formula	symmetry	case	theory	result
tetragonal Ti2CuSi2	P4/mbm, No. 127	-	r2SCAN meta-GGA	area-averaged γ of the equilibrium crystal shape (ECS) 1.82 J/m²; Wulff area fraction of the main facet family 41.4 %; flatness of the equilibrium crystal shape 1; elongation of the Wulff polyhedron 1.11; Wulff shape sphericity Ψ 0.95; formation energy of a 5-nanometer particle -0.378 eV/atom
monoclinic Rb2Hf3Te6	C2/m, No. 12	-	GGA-PBEsol	area-averaged γ of the equilibrium crystal shape (ECS) 0.238 J/m²; Wulff area fraction of the main facet family 51 %; flatness of the equilibrium crystal shape 1.12; elongation of the Wulff polyhedron 1.01; Wulff shape sphericity Ψ 0.86; formation energy of a 5-nanometer particle -0.827 eV/atom
orthorhombic Ti3NbIr2	Pmmm, No. 47	-	r2SCAN meta-GGA	area-averaged γ of the equilibrium crystal shape (ECS) 2.21 J/m²; Wulff area fraction of the main facet family 29.2 %; flatness of the equilibrium crystal shape 1.03; elongation of the Wulff polyhedron 1.06; Wulff shape sphericity Ψ 0.94; formation energy of a 5-nanometer particle -0.399 eV/atom
zinc-blende gallium antimonide	F-43m, No. 216	face: (1 1 1)	r2SCAN+rVV10	area-averaged γ of the equilibrium crystal shape (ECS) 0.715 J/m²; flatness of the equilibrium crystal shape 1; elongation of the Wulff polyhedron 1; Wulff shape sphericity Ψ 0.95; formation energy of a 5-nanometer particle -0.046 eV/atom; {111} Wulff area fraction 0.0 %